Calculated properties

crystal, space group, system, theory, remark, work function [eV]
Fe3Pt, I4/mmm, "(100) surface, 5.5 Å film", HSE06, "doubtful: the run may have ended in a false, metastable or unconverged electronic or spin state", 4.43